Calculated properties

crystal	space group	system	functional	result
KHg2AuBr8	P-1	197Au Mössbauer spectrum	r²SCAN+rVV10	Au Mössbauer ΔEQ -0.61 mm/s; electric field gradient Vzz at Au -5.19 ×10²¹ V/m²; electric field gradient asymmetry η at the gold nucleus 0.85
Au₂KCs₃As₂	No. 6	197Au Mössbauer effect	r²SCAN+rVV10	Au Mössbauer ΔEQ -5.69 mm/s; electric field gradient Vzz at Au -53.6 ×10²¹ V/m²; electric field gradient asymmetry η at the gold nucleus 0.01
NpAuRbSe₃	No. 63	197Au Mössbauer effect	r²SCAN+rVV10	Au Mössbauer ΔEQ -1.07 mm/s; electric field gradient Vzz at Au -10.0 ×10²¹ V/m²; electric field gradient asymmetry η at the gold nucleus 0.08
Au₃K₃Sb₂	No. 166	197Au Mössbauer effect	r²SCAN+rVV10	Au Mössbauer ΔEQ -4.19 mm/s; electric field gradient Vzz at Au -39.0 ×10²¹ V/m²; electric field gradient asymmetry η at the gold nucleus 0.27
Sn₂IrNi	No. 51	193Ir Mössbauer effect	r2SCAN meta-GGA	Ir Mössbauer ΔEQ -5.61 mm/s; electric field gradient Vzz at Ir -36.3 ×10²¹ V/m²; electric field gradient asymmetry η at the iridium nucleus 0.10
IrCoLi₄O₆	No. 5	193Ir Mössbauer effect	r2SCAN meta-GGA	Ir Mössbauer ΔEQ 3.81 mm/s; electric field gradient Vzz at Ir 24.4 ×10²¹ V/m²; electric field gradient asymmetry η at the iridium nucleus 0.31
Hf3Au4Sn4	I-42m	197Au Mössbauer spectrum	r2SCAN meta-GGA	Au Mössbauer ΔEQ 0.62 mm/s; electric field gradient Vzz at Au 5.73 ×10²¹ V/m²; electric field gradient asymmetry η at the gold nucleus 0.33
Ga₃Ir₂Ca	No. 63	193Ir Mössbauer effect	r2SCAN meta-GGA	Ir Mössbauer ΔEQ -3.19 mm/s; electric field gradient Vzz at Ir -20.2 ×10²¹ V/m²; electric field gradient asymmetry η at the iridium nucleus 0.37
Zn₂Au₂La₃Si₄	No. 71	197Au Mössbauer effect	r2SCAN meta-GGA	Au Mössbauer ΔEQ 3.35 mm/s; electric field gradient Vzz at Au 31.4 ×10²¹ V/m²; electric field gradient asymmetry η at the gold nucleus 0.20
ZrAuTlSe₃	No. 11	197Au Mössbauer effect	r²SCAN+rVV10	Au Mössbauer ΔEQ -0.87 mm/s; electric field gradient Vzz at Au -7.98 ×10²¹ V/m²; electric field gradient asymmetry η at the gold nucleus 0.41
Au₃Cs₈Br₄F	No. 166	197Au Mössbauer effect	r²SCAN+rVV10	Au Mössbauer ΔEQ 0.23 mm/s; electric field gradient Vzz at Au 1.89 ×10²¹ V/m²; electric field gradient asymmetry η at the gold nucleus 0.97
Au₂IrRuLa₆	No. 14	197Au Mössbauer effect	r2SCAN meta-GGA	Au Mössbauer ΔEQ -1.09 mm/s; electric field gradient Vzz at Au -9.68 ×10²¹ V/m²; electric field gradient asymmetry η at the gold nucleus 0.61